Calculated properties

| Formula | Symmetry | Case | Functional | Remark | Formation energy [eV/atom] | measured |
|---|---|---|---|---|---|---|
| AlGa5P3As3 | Cm | - | PET-MAD-S 1.6 (machine-learned potential) | - | -0.5 | - |
| ordered Al$_{0.5}$Ga$_{0.5}$As$_{0.25}$P$_{0.25}$Sb$_{0.5}$ | Pm | - | PET-OMat-S (machine-learned potential) | - | -0.2 | - |
| CoPdNi | P3m1 | - | PBE | - | 0.1 | - |
| TaMn2Al | Fm-3m | - | LDA | doubtful: it includes the strain energy of another functional's geometry | -0.3 | - |
| corundum-type In$_2$S$_3$ | - | - | PW91 | doubtful: it includes the strain energy of another functional's geometry | -0.5 | In2S3 (I41/amd): formation enthalpy -355.6 kJ/mol (298 K) |
| Sb$_2$Te$_3$ | R-3m | atomically thin sheet, 1-layer | MACE-MPA-0+D3(BJ) (machine-learned potential) | - | 0.0 | - |
| Al3GaN4 | P63mc | - | PET-MAD-S 1.6+D3(BJ) (machine-learned potential) | - | -1.4 | - |
| Mo$_3$Co$_3$Sn$_2$Si$_2$ | Pm | - | PET-OMat-S (machine-learned potential) | - | -0.1 | - |